alpha-cristobalite SiO2 (101) surface carrying 4.9 × 10¹⁴ single silanols/cm², band of the O-H stretch of OH bonded to Zr (the 2nd highest in wavenumber of 3 such; one mode per cell) at the reacting site before the step Zr-O-H* + Hf(NMe2)4 → Zr-O-Hf(NMe2)3* + HNMe2 (earlier: ZrCl4 binds at O-H and loses Cl as HCl, then H2O replaces the grafted group's Cl with OH, releasing HCl (three times)), in-plane cell area of 1.6 nm² by GGA-PBEsol (remark: not checked against measurements; rough, from few k-points) => infrared band strength per cell, summed over the two in-plane axes 150 km/mol
gas-phase oxidative addition of SiH2Cl2 to Mo(C6H6)(CO)2 to form MoH(SiHCl2)(C6H6)(CO)2 by ωB97X-D3(BJ) (remark: the bond is only partly broken in the product) => r(Si···H) in the product (cleaved bond) 1.86 Å, product Mayer bond order for the broken silicon–hydrogen bond 0.32, new Mo–Si bond length in the product 2.42 Å, Mayer bond order between the newly bonded Mo and Si atoms in the product 0.83, new Mo–H bond length in the product 1.72 Å, Mayer bond order between the newly bonded Mo and H atoms in the product 0.58
SiH3Cl adsorbed on Si-terminated CoSi2(111) with 4.0 Cp groups per nm² adsorbed beforehand, in-plane cell area 1.49 nm² by RPBE//rev-vdW-DF2 (remark: the same calculation in rev-vdW-DF2 missed its lab check on clean surfaces; the layer has a lower arrangement that the search missed; the clean surface's cell may differ in width) => change in adsorption energy relative to the clean surface (positive = weaker binding) 0.07 eV
Ni_2 cluster on the clean InP(110) surface, most stable isomer identified, with any surface reaction by rev-vdW-DF2 (remark: the same calculation in r2SCAN+rVV10 missed its lab check; an atom lies within the surface; includes the cost of raising sunken adatoms to the surface; it reacts with the surface, and a lower structure may well be missing) => E_b = [n E_adatom/slab − E_cluster/slab − (n − 1) E_slab]/n 0.69 eV
C-type Sc2O3, scandium-site iridium, substitutional site 8a, coordination number 6 with O ligands, mean bond length at the site 2.12 Å by HSE06 => luminescence band width at 300 K for capture of an electron by the defect with charge +1 0.67 eV
the reaction Ta(CH3)3Cl2* + H* → Ta(CH3)3Cl* + HCl* on Al-terminated Al3Ta(110) precovered with 17.2 H per nm², 1.4 nm² cell by optB88-vdW//rev-vdW-DF2 (remark: the same calculation in rev-vdW-DF2 missed its lab check on clean surfaces' barriers; the surface itself rearranges; the layer rearranges into a higher form than its reference, and a lower one may exist; the barrier may be too high, as the path starts above the reactants' lowest state; the search may have missed a lower arrangement of the layer; may include a further rebuilding of the surface; the path's real top is probably higher; a lower path may have been missed; only an estimate, as no saddle converged) => activation energy E_a (reference: reactants adsorbed separately) 3.58 eV
product complex for the gas-phase ligand-exchange reaction ReF6 + Al(C2H5)3 → Re(C2H5)F5 + Al(C2H5)2F, spin multiplicity 2 by PW6B95-D3(BJ)//ωB97X-D3(BJ) (remark: not checked against measurements; strong spin-orbit coupling is left out) => ΔH_298 with respect to the isolated reactants -238.9 kJ mol⁻¹
2H-MoS2 (P63/mmc) with P on 1.56% of the S sites (5.8×10²⁰ cm⁻³), bulk layered crystal, periodic array of neutral dopants, at the undoped r2SCAN+rVV10 lattice, no spin-orbit coupling by LAK on r²SCAN+rVV10 geometries (remark: the same calculation in HSE06 missed its lab check) => calculated change in E_g on adding as many holes to the undoped host in jellium 0.003 eV, m*_opt (undoped host + jellium, same hole concentration) 0.838 m0, unscreened Drude plasma frequency of the pure host with equivalent jellium-compensated hole doping 0.974 eV
an As dangling bond (backed by one As, one Ga and one In) near the interface of Al2O3 on As-terminated In0.5Ga0.5As(001), 1.3 Å into the In0.5Ga0.5As from interface 1, the upper As-terminated (001) face of In0.5Ga0.5As against Al2O3, total charge 0, reaction: As-H + NH3 → As-NH2 + H2 by HISS + transition-state theory with a kT/h prefactor (remark: one path at one site in one model; may include a change elsewhere in the stack; not checked against measurements) => log10 of the ZPE-corrected forward rate constant in s⁻¹ at 125 °C -17.2, log10 of the ZPE-corrected forward rate constant in s⁻¹ at 400 °C -4.7, log10 of the reverse-reaction rate per second with zero-point vibrational energy correction, 125 °C -3.0, log10 of the reverse-reaction rate per second with zero-point vibrational energy correction, 400 °C 3.7
gaseous Ru(allyl)2(CO), name: bis(allyl)(carbonyl)ruthenium by binary-encounter-Bethe (BEB) theory on G0W0 levels//ωB97X-D3(BJ) (remark: not checked against measurements) => rate coefficient for ionization by electron impact (Maxwell–Boltzmann distribution, k_BT_e = 2 eV) 1.2e-15 m³/s, rate coefficient for ionization by electron impact (Maxwell–Boltzmann distribution, k_BT_e = 3 eV) 7.8e-15 m³/s, rate coefficient for ionization by electron impact (Maxwell–Boltzmann distribution, k_BT_e = 5 eV) 4.2e-14 m³/s, rate coefficient for ionization by electron impact (Maxwell–Boltzmann distribution, k_BT_e = 10 eV) 2e-13 m³/s
CH3N(CH3)CHC(CH2)O adsorbed on Ni/Si-terminated NiSi(010) (axes b < a < c) by rev-vdW-DF2 => minimum bond length from adsorbed-species carbon to surface silicon 2.00 Å, minimum bond length from adsorbed-species oxygen to surface silicon 1.71 Å, minimum bond length from adsorbed-species carbon to surface nickel 2.25 Å, minimum bond length from adsorbed-species nitrogen to surface silicon 2.06 Å, maximum C–C bond distance in the adsorbate 1.47 Å, intra-adsorbate C–O bond length 1.34 Å
wurtzite AlN in P6_3mc, complex formed by aluminum-site yttrium and aluminum-site zinc, charge +1, spin 1, about C1 symmetry, nucleus: Al with 4 N at 1.87 to 1.91 Å, 4.61 Å from the atom with the most spin by DD-PBE0 on HSE06 geometries (remark: the isotropic part lacks core polarization) => ²⁷Al Fermi contact coupling A_iso -12.2 MHz, b(²⁷Al) = (A_∥ − A_iso)/2 0.55 MHz
otherwise clean pseudomorphic Si0.5Ge0.5(001)-2×1 on Si (−2.0% in-plane strain), reaction BCl* → B* + Cl* (decomposition of an adsorbed fragment; the group's Cl moves to a surface Si atom that is two bonds from its site) bridging the two atoms of one dimer (Si and Si), A = 2.36 nm² per surface cell by transition-state theory on RPBE//r²SCAN+rVV10 (remark: r2SCAN+rVV10 missed its lab check on barriers; may be too high, as neighbouring dimers tilt alike at a saddle; one random arrangement of the alloy) => log10 k (k in s⁻¹) at 400 °C 4.4, log10 k (k in s⁻¹) at 600 °C 6.2, log10 k (k in s⁻¹) at 800 °C 7.4, log10 k (k in s⁻¹) at 1000 °C 8.2
monoclinic HfO2, complex formed by hafnium-site calcium and hafnium-site titanium, charge -1, spin 1/2, about C1 symmetry, nucleus: Ti with 6 O at 1.84 to 2.16 Å, part of the defect, 2.78 Å from the atom with the most spin by HSE06 (remark: not checked against measurements; this charge is never the stable one) => ⁴⁷Ti quadrupolar coupling constant -19.9 MHz, EFG asymmetry (V_xx − V_yy)/V_zz 0.55
oxygen vacancy (V_O) in amorphous indium gallium zinc oxide with In:Ga:Zn = 1:2:1, mean of the values at the individual sites by HSE06 (relaxed in HSE06) + transition-state theory with r²SCAN prefactors (remark: a learned potential made the glass; not checked against measurements) => lg(k/s⁻¹) of lowest-barrier vacancy hopping at 100 °C in charge state +2 4.8
amorphous In-Ga oxide (In:Ga = 1:1), O atom (bonded to 1 In and 2 Ga; 3.45 Å from the defect) at interstitial H (charge +1; as a hydroxyl; nearest metals In at 2.6 Å, In at 2.6 Å, In at 3.0 Å, In at 3.4 Å and In at 3.4 Å) by r²SCAN (remark: not checked against measurements; a learned potential made the glass; without the cell's charged background, about 0.2 eV higher per unit of positive charge; with the core hole its sign may differ) => O 1s BE shift (initial state only) vs. mean O BE of the defect-free film 0.09 eV, change in the atom's initial-state O 1s binding energy on introducing the defect -0.03 eV
AlCl3* on Al/Ir-terminated IrAl(110) precovered with 9.8 F*/nm², in-plane cell area 1.02 nm² by RPBE//rev-vdW-DF2 (remark: the same calculation in rev-vdW-DF2 missed its lab check on clean surfaces; the surface itself rearranges; the layer rearranges into a lower form than its reference; an adsorbed state may be short-lived; it may split as it lands; the layer has a lower arrangement that the search missed; the search may have missed a lower arrangement of the layer; may include a further rebuilding of the surface) => adsorption energy, with more negative values meaning stronger binding -0.84 eV
the reaction CH2CHCHCH* → CH2CHCCH* + H* on Ir(100) by optB88-vdW//rev-vdW-DF2 (remark: not checked against measurements) => reaction energy at infinite separation of the adsorbed species -0.25 eV
ordered Ga0.125Al0.875N in Cm, interstitial gold, alloy with an ordered atomic arrangement by DD-RSH-CAM => shortest Au–N separation, defect charge +1 1.95 Å, shortest Au–N separation, defect charge -1 2.12 Å
barium zirconium oxide BaZrO3 in Pm-3m, cleavage on the (110) plane, ideal cubic perovskite, cut sharing one atomic plane between the two sides, O terminating both halves by r²SCAN => P-wave modulus perpendicular to the plane 294 GPa
alpha-Al2O3, complex formed by aluminum-site carbon and oxygen-site chlorine, charge +1, C1 symmetry, local vibrational mode: the highest of 3, mainly a stretch of O-C by r²SCAN (remark: its lab check passed, but had no case like this) => harmonic isotopic shift Δν relative to ¹²C on ¹³C labeling of the defect's C atom -30.5 cm-1, Δω_harm (¹⁶O → ¹⁸O at an O site 1.36 Å from the defect C) -15.5 cm-1
the reaction N2H4* → NH2NH* + H* on Pt(111) by r²SCAN+rVV10//rev-vdW-DF2 (remark: the same calculation in rev-vdW-DF2 missed its lab check) => E_TS − E_IS, with the adsorbed reactant as initial state 0.74 eV, transition-state energy relative to the gas-phase reactant -1.00 eV
Ga on W's site in amorphous Ru46W28N26, mean over sites by r²SCAN (remark: not checked against measurements; a learned potential made the glass; some hops end in hardly any well; only 2 sites gave a value; sites were chosen for an easy hop of the host's atom) => vacancy exchange barrier with a neighboring W vacancy 0.32 eV
a-In-Zn-O (cation ratio In:Zn = 1:2), In atom (bonded to 6 O; 2.53 Å from the defect) at interstitial H (charge -1; as a hydroxyl; nearest metals In at 2.5 Å, In at 2.6 Å, In at 2.8 Å, In at 2.9 Å and In at 3.3 Å) by HSE06 on r²SCAN geometries (remark: such values missed their lab check, which had only other elements; a learned potential made the glass; metals trap two of the electrons, and in HSE06 such forms are almost never as stable as charge +1; includes a lasting rearrangement of the glass) => indium-115 quadrupolar coupling C_Q 239 MHz
Ta3N5 in non-crystalline form, reaction Ta-N + H2S → Ta-SH + H-N of one molecule with one Ta-N bond, for a single typical 2.09 Å bond, target Ta 5-fold coordinated by N, leaving N 4-fold by Ta at 97°, 99° and 148° to the bond by rev-vdW-DF2 on r²SCAN+rVV10 geometries (remark: the same calculation in r2SCAN+rVV10 missed its lab check on reaction energies; a learned potential made the glass; other bonds change too; the search is unsure in glasses with a metal; the attacked bond doesn't fully break) => Δ_rE relative to the infinitely separated molecule and glass, negative if exoergic 1.25 eV
reaction Ru(CH2CHCHCH2)(PhEt)* → Ru(PhEt)* + CH2CHCHCH2* on Ru(0001) precovered with 1.3 PhEt per nm², 1.59 nm² cell, PhEt: ethylbenzene by harmonic transition-state theory on rev-vdW-DF2 (remark: this method missed its lab check on clean surfaces' barriers; an adsorbate's ring lies on the surface, and has nearly left its metal; the barrier may be far too high, as the path may not begin at the reactant's lowest pose; DFT didn't follow the whole path; may be too fast, as any rise to the separated fragments isn't counted) => log10 of the rate constant of the forward reaction in s⁻¹ at 200 °C 7.1, log10 of the rate constant of the forward reaction in s⁻¹ at 300 °C 8.0, log10 of the rate constant of the forward reaction in s⁻¹ at 400 °C 8.6
Si(111) surface with every top-layer atom capped by a single H, one impact of a neutral 25 eV Ar atom, normal-incidence trajectory, lateral offset 1.72 Å from H (1.5 Å above top) and 1.72 Å from Si (at top), T = 0 K, evaluated when the force on the projectile is greatest by r²SCAN molecular dynamics (remark: one trajectory, not a mean) => force F exerted on the projectile 17.1 eV/Å, distance between the projectile and the nearest Si atom 1.75 Å, depth of the incident particle beneath the highest host atom (negative when above) 2.40 Å, projectile's kinetic energy 3.58 eV
TiN/o-HfO2/TiN stack in short circuit ((001)-oriented Pca2_1 film, Ti-terminated (111) electrodes), 8 cation planes thick, rock-salt TiN strained to fit the film, abrupt single-domain model, polarization counted from cubic fluorite, with 1/2 O removed for each outermost cation at its top interface by RPBE on r²SCAN+rVV10 geometries (remark: not checked against measurements; electrons in the film probably pin an interface's barrier) => difference in average electron barrier height of the two interfaces (polarization up minus down) -0.53 eV
amorphous In-Ga-Zn oxide (In:Ga:Zn = 4:1:1), O atom (bonded to 4 In; 3.70 Å from the defect) at an O vacancy (charge +2; the missing O was bonded to 3 In; nearest metals In at 2.3 Å, In at 2.5 Å, In at 2.8 Å, In at 3.0 Å and In at 3.1 Å) by r²SCAN (remark: such values missed their lab check; a learned potential made the glass) => ¹⁷O quadrupole coupling constant (C_Q) -2.37 MHz, electric-field-gradient (EFG) asymmetry η 0.82
Si2N2O in Cmc21, Mn on Si's site, charge -2, spin 5/2, about C1 symmetry, nucleus: Si with 3 N at 1.64 to 1.75 Å and 1 O at 1.65 Å, 3.01 Å from the atom with the most spin, mean of 2 alike by DD-PBE0 on HSE06 geometries (remark: the isotropic part lacks core polarization) => ²⁹Si isotropic hf coupling (A_xx + A_yy + A_zz)/3 -2.73 MHz, ²⁹Si anisotropic hyperfine parameter b (with A∥ = a + 2b) -0.51 MHz
β-Si3N4(10-10) surface with 4.5 NH2 and 4.5 NH groups per nm², O atom (bonded to N and Si of the surface) of adsorbed atomic O, coverage 0.76 × 10¹⁴ cm⁻² by r²SCAN on r²SCAN+rVV10 geometries (remark: at best metastable, as a reacted form is lower; a bond of the surface opens; less sure, as electrons probably drifted into a level that the hole pulls down) => O Bader charge (core-hole state, incl. hole charge) -0.60 e, core-hole-induced increase in the adsorbate's Bader electron count (overestimates CT) 0.59
amorphous Ga-Zn oxide (Ga:Zn = 5:1), Ga atom (bonded to 4 O; 2.45 Å from the defect) at interstitial H (charge -1; as H on metal; nearest metals Ga at 1.5 Å, Ga at 2.5 Å, Ga at 2.8 Å, Ga at 2.9 Å and Ga at 2.9 Å) by r²SCAN (remark: not checked against measurements; a learned potential made the glass; usually not the lowest form at this charge; includes a lasting rearrangement of the glass; without the cell's charged background, about 0.2 eV higher per unit of positive charge; with the core hole its sign may differ) => Ga 1s BE shift (initial state only) vs. mean Ga BE of the defect-free film 0.33 eV, change in the atom's initial-state Ga 1s binding energy on introducing the defect -0.06 eV